First-principles data

Formula; Space group; Functional; Result
KCuMnS2; Cmmm; DFT (PBE); "max. atomic moment 3.30 μ_B; volume magnetization μ0M 0.00 T; energy by which FM order is favored over the best competing order -549 meV per magnetic atom"
YFe2Co3; P6/mmm; r2SCAN meta-GGA; "max. atomic moment 2.82 μ_B; volume magnetization μ0M 1.32 T; Fermi-level spin polarization magnitude 48 %; energy by which FM order is favored over the best competing order 252 meV per magnetic atom"
BaMnRuP2; Cmme; r2SCAN meta-GGA; "max. atomic moment 3.31 μ_B; volume magnetization μ0M 0.00 T; Fermi-level spin polarization magnitude 0.0 %; energy by which FM order is favored over the best competing order -102 meV per magnetic atom"
Ni2SnF6; P-31m; r2SCAN+rVV10; "max. atomic moment 1.71 μ_B; volume magnetization μ0M 0.00 T; energy by which FM order is favored over the best competing order -1 meV per magnetic atom"